Computed values

LDA run on TaSnSe₂ [No. 187] finished: D(E) averaged from about 0.2 eV below to about 0.2 eV above EF = 0.424 states/eV per atom, Fermi velocity averaged over the Fermi surface = 5.064 10⁵ m/s
GGA-PBEsol run on ZrNi2 [Fd-3m] finished: D(E) averaged from about 0.2 eV below to about 0.2 eV above EF = 1.040 states/eV per atom, Drude plasma energy ħω_p averaged over directions = 3.802 eV
vdW-DF-cx run on Cu₂ZnAl [No. 225], with the lattice vectors of Ir₂ZnAl finished: D(E) averaged from about 0.2 eV below to about 0.2 eV above EF = 0.179 states/eV per atom, Fermi velocity averaged over the Fermi surface = 14.06 10⁵ m/s
GGA-PBEsol run on Y4RuZn3 [P4/mmm] finished: D(E) averaged from about 0.2 eV below to about 0.2 eV above EF = 0.854 states/eV per atom, modulus of rigidity (Hill average) = 36.53 GPa, Hill Young's modulus EH = 94.63 GPa, c11 = 122.5 GPa, c12 = 59.87 GPa, c13 = 57.30 GPa
r²SCAN run on MoCo₂ [No. 71], +2% (001) biaxial strain finished: D(E) averaged from about 0.2 eV below to about 0.2 eV above EF = 0.788 states/eV per atom, Fermi velocity averaged over the Fermi surface = 3.567 10⁵ m/s, electron spin polarization in an energy window around EF = -34.44 %, highest spin magnetic moment among all atomic sites = 1.479 μ_B, elastic strain energy = 11.91 meV atom⁻¹, half-trace of the in-plane stress tensor (compression negative) = 7.592 GPa
LDA run on Pd₃Cd [No. 25] finished: D(E) averaged from about 0.2 eV below to about 0.2 eV above EF = 0.837 states/eV per atom, Fermi velocity averaged over the Fermi surface = 3.271 10⁵ m/s
SCAN+rVV10 run on Zr₂Ti₃Ir [No. 166] finished: D(E) averaged from about 0.2 eV below to about 0.2 eV above EF = 1.067 states/eV per atom
r²SCAN run on AlB2-type NbB₂ [No. 191], -0.8% (10-10) biaxial strain finished: D(E) averaged from about 0.2 eV below to about 0.2 eV above EF = 0.322 states/eV per atom, Fermi velocity averaged over the Fermi surface = 8.671 10⁵ m/s, elastic strain energy = 2.392 meV atom⁻¹, half-trace of the in-plane stress tensor (compression negative) = -5.267 GPa
GGA-PBEsol run on CuGe₄SSe₄ [No. 160] finished: D(E) averaged from about 0.2 eV below to about 0.2 eV above EF = 0.337 states/eV per atom
r²SCAN run on Hf₂SnSb₃ [No. 115], +0.75% (100) biaxial strain finished: D(E) averaged from about 0.2 eV below to about 0.2 eV above EF = 0.340 states/eV per atom, elastic strain energy = 1.429 meV atom⁻¹, half-trace of the in-plane stress tensor (compression negative) = 1.264 GPa
r²SCAN run on WRu₂Cu [No. 225] finished: D(E) averaged from about 0.2 eV below to about 0.2 eV above EF = 1.060 states/eV per atom, Fermi velocity averaged over the Fermi surface = 3.131 10⁵ m/s, Drude plasma energy ħω_p averaged over directions = 5.278 eV, direction-averaged ρλ = 6.421 10⁻¹⁶ Ω m²
GGA-PBEsol run on Hf₂CrMn₃ [No. 166], -0.75% axial strain in the [1-100] direction finished: D(E) averaged from about 0.2 eV below to about 0.2 eV above EF = 0.986 states/eV per atom, electron spin polarization in an energy window around EF = 34.47 %, highest spin magnetic moment among all atomic sites = 0.881 μ_B, elastic strain energy = 0.426 meV atom⁻¹, axial stress under uniaxial loading (tensile positive) = -1.325 GPa
WC run on CrRh₄ [No. 87], -1% axial strain in the [100] direction finished: D(E) averaged from about 0.2 eV below to about 0.2 eV above EF = 1.059 states/eV per atom, electron spin polarization in an energy window around EF = 21.59 %, highest spin magnetic moment among all atomic sites = 2.203 μ_B
GGA-PBEsol run on LaTaSbO [No. 129] finished: D(E) averaged from about 0.2 eV below to about 0.2 eV above EF = 0.583 states/eV per atom
GGA-PBEsol run on Sn2SiGe3 [P3m1] finished: D(E) averaged from about 0.2 eV below to about 0.2 eV above EF = 0.063 states/eV per atom, modulus of rigidity (Hill average) = 35.06 GPa, Hill Young's modulus EH = 87.81 GPa, c11 = 107.9 GPa, c12 = 36.74 GPa, c13 = 30.31 GPa
r²SCAN run on MoZn₄ [No. 229] finished: D(E) averaged from about 0.2 eV below to about 0.2 eV above EF = 0.541 states/eV per atom, electron spin polarization in an energy window around EF = -40.40 %, highest spin magnetic moment among all atomic sites = 1.411 μ_B
r²SCAN run on InSb₂ [No. 164] finished: D(E) averaged from about 0.2 eV below to about 0.2 eV above EF = 0.534 states/eV per atom, Fermi velocity averaged over the Fermi surface = 10.04 10⁵ m/s, Drude plasma energy ħω_p averaged over directions = 8.213 eV, free-carrier plasma energy in the ab plane = 8.033 eV, intraband plasma energy for polarisation parallel to the c axis = 8.562 eV, direction-averaged ρλ = 9.120 10⁻¹⁶ Ω m²
GGA-PBEsol run on Zr₂VB₄ [No. 71] finished: D(E) averaged from about 0.2 eV below to about 0.2 eV above EF = 0.420 states/eV per atom, modulus of rigidity (Hill average) = 151.3 GPa, Hill Young's modulus EH = 364.7 GPa, Poisson's ratio νH in the Hill approximation = 0.205, longitudinal wave speed cL in a polycrystal = 8.188 km/s, vt (polycrystal) = 4.988 km/s
HISS run on LaAg₂Ga₂ [No. 139] finished: D(E) averaged from about 0.2 eV below to about 0.2 eV above EF = 0.389 states/eV per atom
LDA run on Ti₄IrAg [No. 123], at 8 GPa finished: D(E) averaged from about 0.2 eV below to about 0.2 eV above EF = 0.528 states/eV per atom
WC run on ZrNb₃C₂N₂ [No. 156], with the lattice vectors of TaNb₃C₂N₂ finished: D(E) averaged from about 0.2 eV below to about 0.2 eV above EF = 0.598 states/eV per atom
HSE run on HfZrZnIn [No. 139], at 15 GPa finished: D(E) averaged from about 0.2 eV below to about 0.2 eV above EF = 0.560 states/eV per atom
r²SCAN-L run on TaVGa [No. 74] finished: D(E) averaged from about 0.2 eV below to about 0.2 eV above EF = 0.719 states/eV per atom
LDA run on HfPtNiCu [F-43m] finished: D(E) averaged from about 0.2 eV below to about 0.2 eV above EF = 0.584 states/eV per atom, Fermi velocity averaged over the Fermi surface = 5.271 10⁵ m/s